DFT results

## trigonal thallium cadmium chromium bromide TlCdCrBr6 (P312)
vdW-DF2 results
electron effective mass: 0.94 m0

## trigonal scandium gallium aluminum oxide ScGaAl2O6 (P-3m1)
DFT-LDA results
electron effective mass: 0.46 m0

## rhombohedral Mg5 Pb1 S1 Se5 (R3)
HSE results
electron effective mass: 0.31 m0

## tetragonal ordered Zr0.5Ti0.5O2 (P-42_1m), +2% strain applied along the [001] axis
DFT-LDA results
remark: doubtful
electron effective mass: 1.17 m0

## trigonal Cd3 Se5 Te1 Zn3 (P3m1), under biaxial strain of -0.8% in the (0001) plane
WC results
electron effective mass: 0.07 m0

## Al2PAs (R-3m)
SCAN+rVV10 results
electron effective mass: 0.21 m0

## rhombohedral ordered Zr0.5Ti0.5PtSi (R3m)
GGA-PBEsol results
electron effective mass: 0.44 m0

## monoclinic Cs1 H2 O8 P2 Sc1 (P2_1/c), +4.5% strain applied along the [100] axis
GGA-PBEsol results
remark: doubtful: two programs disagree under PBEsol
electron effective mass: 3.29 m0